Calculated properties

Calculations on a (100) slab of tetragonal intermetallic Zr3Ga2 in P4/mbm (11.0 Å film) with PET-OMat-S (machine-learned potential) yield a surface energy γ of 1.92 J m⁻².

Calculations on the (10-10) surface of Hf2ZrC3 in P-3m1 (8.6 Å film) with WC (remark: doubtful: it includes the strain energy of another functional's geometry) yield a surface energy γ of 4.20 J m⁻².

Calculations on a (110) slab of monoclinic intermetallic Ni3Al4 in C2/m (7.2 Å film) with GGA-PBE (remark: doubtful: it includes the strain energy of another functional's geometry) yield a surface energy γ of 1.49 J m⁻².

Calculations on the (111) surface of CeAl3 in Pm-3m (14.9 Å film) with GGA-PBEsol yield a surface energy γ of 1.31 J m⁻².

Calculations on a (110) slab of orthorhombic ordered Ge0.5Si0.5O2 in C222_1 (10.1 Å film) with GGA-PBE yield a surface energy γ of 0.99 J m⁻².

Calculations on the (110) surface of Ba2YNbO6 in Fm-3m (8.9 Å film) with r²SCAN yield a surface energy γ of 1.43 J m⁻².

Calculations on a (010) slab of orthorhombic ordered Ta0.5Nb0.5Bi in Imm2 (5.8 Å film) with PET-OMat-S (machine-learned potential) yield a surface energy γ of 0.73 J m⁻².

With PET-OMAD-S (machine-learned potential), we obtain for the (110) surface of YPbPS in P4/mmm (8.6 Å film) a surface energy γ of 0.51 J m⁻².

With GGA-PBEsol, we obtain for a (100) slab of orthorhombic TiNiSi2 (titanium nickel silicide) in Pmmn (5.8 Å film) a surface energy γ of 1.50 J m⁻².

Calculations on a (110) slab of orthorhombic ordered Ba0.5Sr0.5FCl in Imma (6.5 Å film) with PBE+D4 (remark: doubtful: it includes the strain energy of another functional's geometry) yield a surface energy γ of 0.53 J m⁻².

With EAM (force field), we obtain for a (010) slab of orthorhombic intermetallic FeCoNi in Imm2 (3.5 Å film) a surface energy γ of 1.89 J m⁻².

With GGA-PBEsol, we obtain for a (100) slab of monoclinic intermetallic NiAl5 in C2/m (13.3 Å film) a surface energy γ of 0.92 J m⁻².